{"formula": "dried a-SiO2 with strained, exposed Si atoms and 1.4 free OH groups per nm²", "case": "Si atom (bonded to 3 C and N) of intact adsorbed SiMe3(NMe2), adsorbed at a surface density of 0.69 × 10¹⁴ per cm²", "xc": "HSE06 ΔSCF on r2SCAN+rVV10 geometries", "remark": "not checked against measurements; one small patch, and a learned potential made the glass; the surface is metastable, as it has a lower form", "ΔBE(Si 2p3/2) vs. Si bonded to N and 3 C in Me3SiNMe2(g) [eV]": 1.27}